We ran RPBE on a near-interface Si dangling bond with two O and one Si back-bonds at SiO2 on Si(110) (1.4 Å into the amorphous SiO2 from interface 1, total charge 0, reaction: Si-H + NH3 → Si-NH2 + H2) (remark: one path at one site in one model; an end point may not be fully relaxed; the path dips below its start; not checked against measurements) and found that its initial-state energy EIS referenced to the isolated neutral passivated dangling bond and NH3(g) is 1.71 eV.